•Si≡O3 center with S added close to the SiO2/4H-SiC{0001} interface, 4.6 Å inside the amorphous SiO2 layer from interface 1, which it forms with the Si face ((0001)) of 4H-SiC; HISS (remark: one site in one model; a lower structure may be missing; the same calculation in HSE06 missed its lab check); defect level (0/-1) above EV of 4H-SiC 2.28 eV